Computed values

With DFT-r2SCAN, we obtain for AcNiSi3 in I4mm an electrons per atom (filled shells, Ac 6d) of 2.4, a band centre from the Fermi level (filled shells, Ac 6d) of -4.08 eV, an electrons per atom (filled shells, Ac 5f) of 0.6, a band centre from the Fermi level (filled shells, Ac 5f) of -3.54 eV, an electrons per atom (filled shells, Ni 3d) of 8.8 and a band centre from the Fermi level (filled shells, Ni 3d) of -2.48 eV. Calculations on BaCaCuGe3 in Fmmm with DFT-r2SCAN yield an interband ε2 (3 eV) of 13 and an interband ε2 (5 eV) of 6.9. Calculations on ordered HfTa$_{0.5}$Nb$_{0.5}$C$_{2}$ in #10 with DFT-r2SCAN yield a states at the Fermi level of 0.30 per eV per atom. With r2SCAN+U, we obtain for Mn$_{3}$TeO$_{8}$ in #36 an electron mass (along c) of 4.5 m_e, an electron mass (along b) of 6.8 m_e and an electron mass (along a) of 8.6 m_e. Calculations on Zr$_{2}$Mo$_{2}$C$_{3}$ in #12 with DFT-r2SCAN yield a mean Bader basin volume (Zr) of 12.7 Å³, a mean Bader basin volume (Mo) of 15.6 Å³ and a mean Bader basin volume (C) of 11.8 Å³. With DFT-r2SCAN, we obtain for Zr2TiNi4P4 in Pm a formation energy of -1.04 eV/atom. With DFT-r2SCAN, we obtain for Sc3Au5 in P-62m a volume of 19.2 Å³/atom. Calculations on Sc$_{6}$SbSe$_{4}$ in #63 with DFT-r2SCAN yield a mean Bader charge (Sc) of 1.42 e, a mean Bader charge (Sb) of -2.22 e and a mean Bader charge (Se) of -1.58 e.